Calculated properties

At the r²SCAN level, Sc2PdPtSb2 [Pm, No. 6] shows a formation enthalpy of -1.2 eV atom⁻¹.
At the r²SCAN level, HfCu4In [F-43m] shows a formation enthalpy of -0.1 eV atom⁻¹.